* amorphous In-Zn-O with In:Zn = 1:3, Zn atom (bonded to 4 O at 1.92 to 2.05 Å), defect-free, quenched sample 3: LAK on r2SCAN geometries (remark: such values missed their lab check; a learned potential made the glass) ⁶⁷Zn quadrupolar coupling constant C_Q 27.6 MHz
* cubic ruthenium aluminide (RuAl) (Pm-3m), Pd at the Al position (Pd_Al), rich limits set by the pure elements or spontaneous vacancies, ignoring other compounds: RPBE on r2SCAN geometries (remark: not checked against measurements) Pd impurity formation energy in the Ru-rich limit, referenced to bulk Pd 0.91 eV, Pd impurity formation energy in the Al-rich limit, referenced to bulk Pd 2.18 eV
* the reaction Ti(CH3)Cl3* → TiCl3* + CH3* on N/Ti-terminated TiN(100): RPBE//rev-vdW-DF2 barrier height from the adsorbed reactant to the transition state 1.47 eV, TS energy vs. gas-phase reactant -0.16 eV
* hydroxylated monoclinic HfO2(-111), with 2.3 terminal OH and 2.3 bridging OH per nm², surface O atom (bonded to Hf, and to Hf of the adsorbate; accepting an H bond from O; level with the adsorbate-free surface's top heavy atom) beside the adsorbed product of the step O-Hf(NEtMe)3* + H2O → O-Hf(NEtMe)2(OH)* + HNEtMe (earlier: Hf(NEtMe)4 binds at O-H and loses NEtMe as HNEtMe), coverage 0.76 per nm²: HSE06 ΔSCF on r2SCAN+rVV10 geometries (remark: its lab check passed, but had no case like this; the product may have lower forms) EB(O 1s) (adsorbate-free surface E_vac = 0, calibrated to one experimental line) 535.09 eV, O 1s chemical shift referenced to the substrate's own O 1s line -0.11 eV
* silicon (Si), Li interstitial (Li_i), charge +1, no free-carrier scattering, 1e20 defects/cm³: HSE06 (partly with r2SCAN force constants) + T-matrix and Boltzmann transport (remark: the same calculation in r2SCAN missed its lab check on dopants that give free carriers) mean phonon relaxation rate due to defect scattering at 1 THz 0.0070 ns⁻¹, mean phonon relaxation rate due to defect scattering at 1.5 THz 0.039 ns⁻¹, mean phonon relaxation rate due to defect scattering at 2 THz 0.14 ns⁻¹, mean phonon relaxation rate due to defect scattering at 3 THz 1.3 ns⁻¹, mean phonon relaxation rate due to defect scattering at 4 THz 13 ns⁻¹, mean phonon relaxation rate due to defect scattering at 6 THz 37 ns⁻¹
* amorphous gallium zinc oxide (1:1 Ga:Zn) with one O replaced by N, at an O site originally bonded to Ga at 1.79 Å, Zn at 1.90 Å, Zn at 1.95 Å, Fermi level at the conduction band minimum, against ½N2 and ½O2: DD-PBE0 (remark: a learned potential made the glass; not checked against measurements, and a related check on crystals missed; one site in one model) E^f (q = -1) 3.08 eV
* InGaZnO4 (space group R3m) with 6.25% Al substitution on the Ga sublattice (7.7×10²⁰ cm⁻³), crystal with Ga and Zn in separate layers, periodic array of neutral dopants, at the undoped r2SCAN lattice, no spin-orbit coupling: DFT-r2SCAN (remark: not checked against measurements) number of free carriers each dopant contributes to the host bands 0.00
* θ-Al2O3 (C2/m), vacancy of Al next to a vacancy of O, charge +1, spin 1, on the Al site with 4 O at a mean 1.77 Å and the O site with 3 Al at a mean 1.83 Å, about C1 symmetry, nucleus: O with 3 Al at 1.79 to 1.93 Å, 3.07 Å from the atom with the most spin: DFT-HSE06 net p-electron spin within the atom's projector augmented-wave sphere 0.420 electrons